Formula & Space group & System & Method & Remark & Result \\
\hline
La2AsPO8 & I-4 & - & HSE06 & - & computed smallest direct gap 6.562 eV \\
tetragonal CHN & - & under an applied pressure of 1 GPa & r²SCAN+D3(BJ) & without LO-TO splitting & top optical phonon 3196 cm⁻¹ \\